DFT results

## α-aluminum oxide, nitrogen interstitial defect, charge 0, spin 1/2, about C1 symmetry, nucleus: Al with 5 O at 1.80 to 2.00 Å and 1 N at 2.04 Å, 2.04 Å from the atom with the most spin
r2SCAN on HSE06 geometries results
remark: the isotropic part lacks core polarization
isotropic ²⁷Al hyperfine coupling a: 47.6 MHz
axial ²⁷Al hyperfine coupling b (A∥ = a + 2b): 6.89 MHz